Crystal & Symmetry & System & Theory & Remark & Result \\
\hline
TiV$_{4}$W & F$\bar{4}$3m & - & DFT-PBEsol & - & electronic density of states near the Fermi level (within about 0.4 eV) 1.339 states/eV per atom \\
Pd$_{3}$S$_{8}$ & R$\bar{3}$ & - & DFT (LDA) & - & electronic density of states near the Fermi level (within about 0.4 eV) 0.479 states/eV per atom \\
TaMnIrRh & I$\bar{4}$m2 & neutral missing manganese atom, 32 atoms/cell & DFT-PBEsol & - & electronic density of states near the Fermi level (within about 0.4 eV) 0.847 states/eV per atom; spin polarization near the Fermi level -3.53 %; highest spin moment of any atom 3.179 μB \\
InGa$_{3}$N$_{2}$Sb$_{2}$ & C2 & tin on the antimony site, 12.5% Sn doping & SOGGA11 & - & electronic density of states near the Fermi level (within about 0.4 eV) 0.184 states/eV per atom \\
Ti$_{4}$C$_{2}$PSe & P$\bar{6}$m2 & neutral phosphorus antisite on the selenium site, 32 atoms/cell & TASK & - & electronic density of states near the Fermi level (within about 0.4 eV) 0.404 states/eV per atom \\
Co2Al3Si & Fd-3m & Pd substituting for Co, 1 in 8 & DFT (LDA) & - & electronic density of states near the Fermi level (within about 0.4 eV) 0.383 states/eV per atom \\
Sr$_{4}$RuFe$_{3}$O$_{12}$ & P4/mmm & neutral ruthenium antisite on the iron site (site 1 of 3), 40 atoms/cell & DFT (r2SCAN) & doubtful & electronic density of states near the Fermi level (within about 0.4 eV) 0.175 states/eV per atom; total spin moment per cell 31.33 μB \\
Y$_{4}$ZnAl$_{3}$ & P4/mmm & hafnium on the yttrium site (next to 4 Al and 4 Zn), 6.25% Hf doping & SG4 & - & electronic density of states near the Fermi level (within about 0.4 eV) 0.580 states/eV per atom \\
Pt$_{2}$NiCu$_{3}$ & I4$_{1}$/amd & - & r2SCAN+rVV10 & - & electronic density of states near the Fermi level (within about 0.4 eV) 0.836 states/eV per atom \\
Ti$_{5}$Si$_{3}$N & P6$_{3}$/mcm & neutral oxygen interstitial, 36 atoms/cell & DFT (r2SCAN) & - & electronic density of states near the Fermi level (within about 0.4 eV) 0.472 states/eV per atom \\
Ru$_{5}$PdGa$_{6}$ & C2/m & - & DFT-PBEsol & - & electronic density of states near the Fermi level (within about 0.4 eV) 0.621 states/eV per atom \\
MnFe$_{3}$Ni$_{3}$ & R3m & - & AM05 & doubtful & electronic density of states near the Fermi level (within about 0.4 eV) 1.429 states/eV per atom; spin polarization near the Fermi level -22.52 %; highest spin moment of any atom 2.132 μB \\
WMoC & P$\bar{3}$m1 & neutral missing carbon atom, 24 atoms/cell & r2SCAN+SOC & - & electronic density of states near the Fermi level (within about 0.4 eV) 0.455 states/eV per atom \\
In$_{3}$BiSSeTe$_{4}$ & Cm & - & DFT (r2SCAN) & - & electronic density of states near the Fermi level (within about 0.4 eV) 0.275 states/eV per atom \\
WIr$_{3}$ & Pm$\bar{3}$m & - & vdW-DF2 & - & electronic density of states near the Fermi level (within about 0.4 eV) 0.810 states/eV per atom \\
Nb$_{2}$AlC MAX phase & - & silver on the aluminum site, 25% Ag doping & DFT-PBEsol & - & electronic density of states near the Fermi level (within about 0.4 eV) 0.410 states/eV per atom \\
P-Ti$_{3}$AlC & - & lead on the aluminum site, substituted fraction x = 1/8 & DFT (r2SCAN) & - & electronic density of states near the Fermi level (within about 0.4 eV) 0.683 states/eV per atom \\
Sc$_{3}$Ru$_{2}$Ir & P4/mmm & neutral missing ruthenium atom, 24 atoms/cell & TM & - & electronic density of states near the Fermi level (within about 0.4 eV) 0.590 states/eV per atom \\
Sc2TiZnN & P4/mmm & - & DFT-PBEsol & - & electronic density of states near the Fermi level (within about 0.4 eV) 0.593 states/eV per atom \\
Ti$_{3}$WGeSi$_{7}$ & P2 & - & hybrid DFT (HSE06) & - & electronic density of states near the Fermi level (within about 0.4 eV) 0.229 states/eV per atom \\
Y6Pt13Ga4 & Im-3m & Au substituting for Pt (next to 6 Y), 1 in 26 & rMS-RPBEl & - & electronic density of states near the Fermi level (within about 0.4 eV) 0.377 states/eV per atom \\
Pt$_{3}$Sn$_{2}$ & Cmcm & - & r2SCAN+SOC & - & electronic density of states near the Fermi level (within about 0.4 eV) 0.384 states/eV per atom \\
Pt8In2P & Cmmm & Ge substituting for In, 1 in 6 & r2SCAN+D3(BJ)-ATM & - & electronic density of states near the Fermi level (within about 0.4 eV) 0.382 states/eV per atom \\
Y$_{5}$Co$_{2}$Si & Fmmm & - & DFT-PBEsol & - & electronic density of states near the Fermi level (within about 0.4 eV) 1.024 states/eV per atom \\